Within DFT (PBEsol), perovskite CaTiO3:La,Al (2 La_Ca + 2 Al_Ti per 8 f.u.) (single stress-free SQS cell, P1, axes apc ≤ bpc ≤ cpc) (remark: not checked against measurements; the perovskite cell's tilts and polarity may come from its cation order; includes local shifts around the defects) is found to have an average polar displacement of Ti along a of 0.005 Å, a mean Ti polar displacement along the b axis of 0.021 Å and a site-averaged Ti polar displacement δc of 0.034 Å.
Within DFT (PBEsol), rutile-phase TiO2 with 1 substitutional Hf on the Ti sublattice per 16-formula-unit supercell (stress-free, space group Fmm2, the ideal rutile cell's axes a ≤ b) (remark: not checked against measurements; functionals disagree on whether it's polar; undoped rutile TiO2 comes out much too soft; includes local shifts around the defects) is found to have an average polar displacement of Ti along a of 0.000 Å, a mean Ti polar displacement along the b axis of 0.000 Å and a site-averaged Ti polar displacement δc of 0.043 Å.
Within r2SCAN+rVV10, Cd-alloyed SrTiO3 perovskite with 1 Cd on the Sr sublattice per 4 formula units (stress-free, space group Cm, pseudocubic axes a ≤ b ≤ c) (remark: not checked against measurements; functionals disagree on how polar it is; omits the quantum motion that keeps real SrTiO3 non-polar; includes local shifts around the defects) is found to have an average polar displacement of Ti along a of 0.000 Å, a mean Ti polar displacement along the b axis of 0.043 Å and a site-averaged Ti polar displacement δc of 0.051 Å.
Within DFT-LDA, TiO2:B,F (rutile, 1 B_Ti + 1 F_O in 8 f.u.) (lowest-energy configuration in the search, zero-stress geometry, symmetry P1, a ≤ b along the parent rutile axes) (remark: not checked against measurements; undoped rutile TiO2 comes out much too soft; includes local shifts around the defects) is found to have an average polar displacement of Ti along a of 0.014 Å, a mean Ti polar displacement along the b axis of 0.022 Å and a site-averaged Ti polar displacement δc of 0.058 Å.
Within r2SCAN+rVV10, (In, Li) co-doped rutile TiO2 (2 Ti-site In and 2 interstitial Li in 8 f.u.) (lowest-energy configuration in the search, zero-stress geometry, symmetry C2, a ≤ b along the parent rutile axes) (remark: not checked against measurements; undoped rutile TiO2 comes out much too soft; includes local shifts around the defects) is found to have an average polar displacement of Ti along a of 0.000 Å, a mean Ti polar displacement along the b axis of 0.000 Å and a site-averaged Ti polar displacement δc of 0.028 Å.
Zn-alloyed SrTiO3 perovskite with 1 Zn on the Sr sublattice per 8 formula units (stress-free, space group Amm2, pseudocubic axes a ≤ b ≤ c) was studied in DFT (PBEsol) (remark: not checked against measurements; omits the quantum motion that keeps real SrTiO3 non-polar; includes local shifts around the defects), where its average polar displacement of Ti along a equals 0.000 Å, its mean Ti polar displacement along the b axis equals 0.116 Å and its site-averaged Ti polar displacement δc equals 0.116 Å.
Within DFT (PBEsol), anatase TiO2 with 1 Y for Ti and 1 F for O in 8 formula units (lowest arrangement found, stress-free, space group P1, the ideal anatase cell's axes a ≤ b) (remark: not checked against measurements; functionals give different space groups; includes local shifts around the defects) is found to have an average polar displacement of Ti along a of 0.011 Å, a mean Ti polar displacement along the b axis of 0.003 Å and a site-averaged Ti polar displacement δc of 0.053 Å.
TiO2:Al,F (rutile, 1 Al_Ti + 1 F_O in 8 f.u.) (SnO2-clamped (110) epitaxial film, most stable arrangement identified, space group P1, ideal rutile axis convention with a ≤ b) was studied in DFT-LDA (remark: not checked against measurements; undoped rutile TiO2 comes out much too soft; includes local shifts around the defects), where its average polar displacement of Ti along a equals 0.067 Å, its mean Ti polar displacement along the b axis equals 0.032 Å and its site-averaged Ti polar displacement δc equals 0.093 Å.
anatase-type TiO2 with Ti-site co-doping by 1 In and 1 V per 8 formula units (lowest arrangement found, stress-free, space group Cmm2, the ideal anatase cell's axes a ≤ b) was studied in DFT (PBEsol) (remark: not checked against measurements; includes local shifts around the defects), where its average polar displacement of Ti along a equals 0.000 Å, its mean Ti polar displacement along the b axis equals 0.000 Å and its site-averaged Ti polar displacement δc equals 0.003 Å.
TiO2:Al (rutile, 2 Al_Ti + 1 V_O in 16 f.u.) (most stable structure found, monoclinic Cm, (110) film epitaxially constrained to RuO2, axes referred to ideal rutile with a ≤ b) was studied in DFT (PBEsol) (remark: not checked against measurements; the rutile cell can't hold a distortion that may lower it; for one orientation of the dopants; undoped rutile TiO2 comes out much too soft; includes local shifts around the defects), where its average polar displacement of Ti along a equals 0.044 Å, its mean Ti polar displacement along the b axis equals 0.044 Å and its site-averaged Ti polar displacement δc equals 0.115 Å.
Within r2SCAN+rVV10, Hf-alloyed SrTiO3 perovskite with 1 Hf on the Ti sublattice per 4 formula units (P1 phase under (111) epitaxial strain of +2%, referred to pseudocubic axes a ≤ b ≤ c) (remark: not checked against measurements; for one orientation of the dopants; omits the quantum motion that keeps real SrTiO3 non-polar; includes local shifts around the defects) is found to have an average polar displacement of Ti along a of 0.069 Å, a mean Ti polar displacement along the b axis of 0.066 Å and a site-averaged Ti polar displacement δc of 0.092 Å.
(Be, H) co-doped rutile TiO2 (1 Ti-site Be and 2 interstitial H in 16 f.u.) (lowest-energy configuration in the search, zero-stress geometry, symmetry P1, a ≤ b along the parent rutile axes) was studied in DFT-LDA (remark: not checked against measurements; the rutile cell is partly reconstructed; the rutile cell can't hold a distortion that may lower it; undoped rutile TiO2 comes out much too soft; includes local shifts around the defects), where its average polar displacement of Ti along a equals 0.005 Å, its mean Ti polar displacement along the b axis equals 0.021 Å and its site-averaged Ti polar displacement δc equals 0.037 Å.
(Ga, H) co-doped rutile TiO2 (1 Ti-site Ga and 1 interstitial H in 16 f.u.) (lowest-energy configuration in the search, zero-stress geometry, symmetry P1, a ≤ b along the parent rutile axes) was studied in DFT-LDA (remark: not checked against measurements; the rutile cell can't hold a distortion that may lower it; undoped rutile TiO2 comes out much too soft; includes local shifts around the defects), where its average polar displacement of Ti along a equals 0.003 Å, its mean Ti polar displacement along the b axis equals 0.014 Å, its site-averaged Ti polar displacement δc equals 0.010 Å and its ionic dipole moment per unit volume from formal charges equals 2.5 μC/cm2.
Within r2SCAN+rVV10, TiO2:Ga,Cl (rutile, 2 Ga_Ti + 2 Cl_O in 8 f.u.) (most stable ordering identified (Cm), optimized at zero stress, undistorted rutile axes labeled so that a ≤ b) (remark: not checked against measurements; undoped rutile TiO2 comes out much too soft; includes local shifts around the defects) is found to have an average polar displacement of Ti along a of 0.072 Å, a mean Ti polar displacement along the b axis of 0.072 Å and a site-averaged Ti polar displacement δc of 0.051 Å.
a (001) superlattice of perovskite SrTiO3 and BaZrO3 (1 and 1 cation planes in turn, stress-free, space group Pc, pseudocubic axes a ≤ b) was studied in DFT (PBEsol) (remark: not checked against measurements; omits the quantum motion that keeps real SrTiO3 non-polar), where its average polar displacement of Ti along a equals 0.142 Å, its mean Ti polar displacement along the b axis equals 0.142 Å and its site-averaged Ti polar displacement δc equals 0.059 Å.
Within DFT (PBEsol), rutile TiO2 codoped with 1 Mg_Ti and 2 Ta_Ti per 8 f.u. (lowest-energy configuration found, zero stress, space group Imm2, ideal rutile axes a ≤ b) (remark: not checked against measurements; functionals disagree on how polar it is; undoped rutile TiO2 comes out much too soft; includes local shifts around the defects) is found to have an average polar displacement of Ti along a of 0.041 Å, a mean Ti polar displacement along the b axis of 0.041 Å and a site-averaged Ti polar displacement δc of 0.000 Å.
rutile TiO2 with 4 Zr for Ti in 8 formula units (one quasi-random cell, stress-free, space group Cm, the ideal rutile cell's axes a ≤ b) was studied in DFT-LDA (remark: not checked against measurements; undoped rutile TiO2 comes out much too soft; includes local shifts around the defects), where its average polar displacement of Ti along a equals 0.035 Å, its mean Ti polar displacement along the b axis equals 0.035 Å and its site-averaged Ti polar displacement δc equals 0.016 Å.
Ruddlesden-Popper Sr2TiO4 with 1 K_Sr + 1 Ta_Ti in a supercell of 4 formula units (lowest arrangement found, stress-free, space group Pmm2, the ideal Ruddlesden-Popper cell's axes a ≤ b) was studied in DFT (PBEsol) (remark: not checked against measurements; includes local shifts around the defects), where its average polar displacement of Ti along a equals 0.000 Å, its mean Ti polar displacement along the b axis equals 0.000 Å and its site-averaged Ti polar displacement δc equals 0.031 Å.
the 8-formula-unit anatase TiO2 cell containing 1 Ga_Ti and 1 Cl_O (lowest-energy configuration found, zero stress, space group P1, axes of the ideal anatase cell with a ≤ b) was studied in DFT (PBEsol) (remark: not checked against measurements; includes local shifts around the defects), where its average polar displacement of Ti along a equals 0.015 Å, its mean Ti polar displacement along the b axis equals 0.169 Å, its site-averaged Ti polar displacement δc equals 0.021 Å and its ionic dipole moment per unit volume from formal charges equals 17.5 μC/cm2.
Within r2SCAN+rVV10, the 12-formula-unit anatase TiO2 cell containing 2 Lu_Ti and 1 oxygen vacancy (V_O) (lowest-energy configuration found, zero stress, space group P1, axes of the ideal anatase cell with a ≤ b) (remark: not checked against measurements; includes local shifts around the defects) is found to have an average polar displacement of Ti along a of 0.009 Å, a mean Ti polar displacement along the b axis of 0.007 Å, a site-averaged Ti polar displacement δc of 0.008 Å and an ionic dipole moment per unit volume from formal charges of 1.8 μC/cm2.
Within DFT-LDA, Mg-alloyed SrTiO3 perovskite with 1 Mg on the Sr sublattice per 4 formula units (stress-free, space group Pm, pseudocubic axes a ≤ b ≤ c) (remark: not checked against measurements; omits the quantum motion that keeps real SrTiO3 non-polar; includes local shifts around the defects) is found to have an average polar displacement of Ti along a of 0.065 Å, a mean Ti polar displacement along the b axis of 0.000 Å and a site-averaged Ti polar displacement δc of 0.182 Å.
Within DFT-LDA, anatase TiO2 with 1 Zr for Ti in 8 formula units ((001) film at -2% biaxial strain, space group P2, the ideal anatase cell's axes a ≤ b) (remark: not checked against measurements; its symmetry isn't settled; includes local shifts around the defects) is found to have an average polar displacement of Ti along a of 0.009 Å, a mean Ti polar displacement along the b axis of 0.009 Å, a site-averaged Ti polar displacement δc of 0.000 Å and an ionic dipole moment per unit volume from formal charges of 0.5 μC/cm2.
Within DFT-LDA, perovskite CaTiO3:La,Sc (2 La_Ca + 2 Sc_Ti per 8 f.u.) (single stress-free SQS cell, P1, axes apc ≤ bpc ≤ cpc) (remark: not checked against measurements; the perovskite cell's tilts and polarity may come from its cation order; functionals disagree on how polar it is; includes local shifts around the defects) is found to have an average polar displacement of Ti along a of 0.004 Å, a mean Ti polar displacement along the b axis of 0.007 Å and a site-averaged Ti polar displacement δc of 0.017 Å.
Within DFT (PBEsol), TiO2:Bi,F (rutile, 1 Bi_Ti + 1 F_O in 8 f.u.) (most stable ordering identified (Cm), optimized at zero stress, undistorted rutile axes labeled so that a ≤ b) (remark: not checked against measurements; undoped rutile TiO2 comes out much too soft; includes local shifts around the defects) is found to have an average polar displacement of Ti along a of 0.033 Å, a mean Ti polar displacement along the b axis of 0.033 Å, a site-averaged Ti polar displacement δc of 0.006 Å and an ionic dipole moment per unit volume from formal charges of 4.2 μC/cm2.